Within r2SCAN, the (100) face of Mn<sub>3</sub>Ni in I4/mmm, #139 (8.7 Å film) (remark: doubtful) is found to have a calculated electronic band gap of 0.00 eV.